Calculated properties

Q: What does r2SCAN+D3(BJ)-ATM give for CaGe4O9 (C2)?
A: The electron band mass is 0.36 m_e.

Task: estimate the rVV10 result for Sn2Pb2SeTe3 (R3m) (remark: doubtful).
Answer: electron band mass 0.12 m_e

Task: estimate the r2SCAN result for SrCaSn2O6 (Amm2).
Answer: electron band mass 0.34 m_e

Task: estimate the PBEsol result for BaCaSbF (P4/nmm, No. 129).
Answer: electron band mass 0.76 m_e

Q: What does HLE17 give for Pb2Sn2CdTe5 (P3m1, No. 156)?
A: The electron band mass is 0.23 m_e.

Task: estimate the r2SCAN result for Lu3InC6N12 (R3, No. 146) (remark: doubtful: two programs disagree under PBEsol).
Answer: electron band mass 1.91 m_e

Q: What does EV93 give for SrCaBeP2 (Cmc2_1, No. 36)?
A: The electron band mass is 0.42 m_e.

Task: estimate the r2SCAN+rVV10 result for Ba3PtO4 (I4/mmm, No. 139) (remark: doubtful).
Answer: electron band mass 0.50 m_e

Q: What does r2SCAN give for Mg2PbSnSe4 (P2/m) (remark: doubtful)?
A: The electron band mass is 0.36 m_e.

Task: estimate the PBEsol+SOC result for CaPdH6 (R-3m, No. 166).
Answer: electron band mass 0.32 m_e

Q: What does HSE06 give for K2MgSiS4 (I-42m)?
A: The electron band mass is 0.30 m_e.

Q: What does LDA give for Ag2ZrF6 (P-31m, No. 162)?
A: The electron band mass is 0.62 m_e.